Computed values

compound; space group; theory; magnetic moment [μB/atom]; measured
PtNi; P2/m; r2SCAN; 0.6; PtNi (disordered, Fm-3m): saturation moment per atom 0.25 μB (disordered, vibrating sample magnetometer)
HgKRbF6; P3m1; r2SCAN; 0.0; -
V5Li9Si2O16; P-1; r2SCAN+U; 0.0; -
Zn3Ni4Fe; P4/mmm; r2SCAN; 0.0; -
Zr3MgSc6; P2_1/m; r2SCAN; 0.0; -
LaYSi; I4/mmm; r2SCAN; 0.3; -
CrAgF6; P-1; r2SCAN+U; 0.1; -
Ti3Fe5O12; P1; r2SCAN+U; 0.3; -
Pu2Ba5O12; P-1; r2SCAN+U; 0.0; -
In2Y3Sr; Pmc2_1; r2SCAN; 0.0; -
UCe2Tl2S6; C2/m; r2SCAN+rVV10; 0.0; -
In3Ba5; P4/ncc; r2SCAN; 0.1; -
V4O3F9; P1; r2SCAN+U; 0.3; -
CuMn2(PO4)3; P-1; r2SCAN+U; 0.3; -
Ti2CoTe4; C2/m; r2SCAN; 0.4; -
Ru3MnNb2; P6_3/mmc; r2SCAN; 0.0; -
V10Ca3O25; P1; r2SCAN+U; 0.2; -
CuAs2O6; C2/c; r2SCAN+U; 0.0; -
CoNiFrF6; Imma; r2SCAN+U; 0.2; -
PtCoMn2; P4/mmm; r2SCAN; 2.3; -
ZnPdEu2; Pmc2_1; r2SCAN; 3.7; -
Ni6PtSb; P-6m2; r2SCAN; 0.4; -
CuSrBa3; P2_1/m; r2SCAN; 0.0; -
CsNiFe2Cl8; C2/m; r2SCAN+U+rVV10; 0.6; -
Y4CuIn3; P4/mmm; r2SCAN; 0.0; -
NbFeCo2; P4/mmm; r2SCAN; 1.6; -
Pu3LiCl8; R-3m; r2SCAN+rVV10; 1.4; -
CoZrSc2; Pnma; r2SCAN; 0.0; -
AlCuTi; Cmcm; r2SCAN; 0.1; -
PaYNaS4; Imma; r2SCAN+rVV10; 0.1; -
Cr22MoC6; Fm-3m; r2SCAN; 0.0; -
La6RhGe2; P-62m; r2SCAN; 0.1; -